- orthorhombic Ag1 Cu2 P1 S4 [Pmn2_1], Cu interstitial: r2SCAN with HSE06 band edges (remark: further charges may be stable) transition level (+/-) above E_v 1.69 eV, transition level (+/-) below E_c 0.73 eV